First-principles data

| compound | symmetry | functional | result |
|---|---|---|---|
| Zr-Ni-Al compound ZrNi2Al | P63/mmc | WC | E_form -0.6 eV atom⁻¹ |
| Mg2Pb2S3Se | R3m | PBEsol | average volume per atom 28 Å^3/atom |